Calculated properties

When Ta at the grain boundary of a Σ13 (510)[001] symmetric tilt bicrystal of bcc Mo (substituting for Mo, 3.95 solute atoms per nm²) is calculated with DFT-r2SCAN, the shortest tantalum-molybdenum distance is 2.93 angstrom, the closest Ta-Ta approach is 3.15 angstrom, the Bader charge on the tantalum solute is 0.65 e and the normal expansion relative to the clean grain boundary is 0.08 angstrom.
When an O atom (neighbours Ga at 1.84 Å (which has 4 O), Ga at 1.87 Å (4 O), In at 2.09 Å (5 O)) in a-In–Ga–Zn–O with cation ratio In:Ga:Zn = 1:3:6 (defect-free, quenched sample 2) is calculated with HSE06 ΔSCF on r²SCAN geometries (remark: not checked against measurements; a learned potential made the glass), the ΔBE(O 1s) relative to the O mean in the defect-free film is 0.73 eV.
When the point defect Vac<sub>Sn</sub> in cassiterite (SnO<sub>2</sub>) (charge -1, spin 1/2, about C1 symmetry, nucleus: O with 3 Sn at 2.05 to 2.09 Å, 2.57 Å from the atom with the most spin) is calculated with r²SCAN on HSE06 geometries (remark: the state is in doubt; in a test radical the isotropic part was over 25% off the all-electron value), the a<sub>iso</sub>(¹⁷O) is -13.0 MHz and the A<sub>dip</sub>(¹⁷O) (A∥ = A<sub>iso</sub> + 2A_dip) is -7.49 MHz.
We ran HSE06 on r²SCAN geometries on a Ga atom (bonded to 5 O at 1.88 to 2.09 Å) in a-In–Ga–Zn–O with cation ratio In:Ga:Zn = 3:1:2 (defect-free, quenched sample 1) (remark: such values missed their lab check; a learned potential made the glass) and found that its ⁷¹Ga C_Q is -19.0 MHz.